Calculated properties

* bare (001) surface of monoclinic HfO2, surface Hf atom (bonded to 6 O, and to Cl of the adsorbate; 1.0 Å below the adsorbate-free surface's top heavy atom) beside reacted Si2Cl6 (split into Cl4Si2 (on O) and 2 × Cl (on Hf)), at a coverage of 0.95/nm²: PBEsol ΔSCF on r2SCAN+rVV10 geometries (remark: its lab check passed, but had no case like this; the surface is metastable, as it has a lower form; other products may be lower; less sure for a transition metal in a compound) Hf 4f7/2 core-level shift with respect to the substrate line 0.14 eV